{"compound": "ε-GaSe", "system": "at 300 K", "method": "r2SCAN+rVV10", "median speed (heat carriers along the worst direction) [km/s]": 1.2, "median lifetime (heat carriers along the worst direction) [ps]": 81}
{"compound": "RbErO₂", "space_group": "#166", "system": "at 300 K", "method": "DFT-r2SCAN", "median speed (heat carriers along the best direction) [km/s]": 1.9, "median lifetime (heat carriers along the best direction) [ps]": 8.8}
{"compound": "Sc₂GeBr₂", "space_group": "#166", "system": "at 600 K", "method": "r2SCAN+rVV10", "median speed (heat carriers along the worst direction) [km/s]": 1.2, "median lifetime (heat carriers along the worst direction) [ps]": 20}
{"compound": "LiLa₂VO₆", "space_group": "#2", "system": "at 600 K", "method": "DFT-r2SCAN", "median speed (heat carriers along the best direction) [km/s]": 2.0, "median lifetime (heat carriers along the best direction) [ps]": 2.3}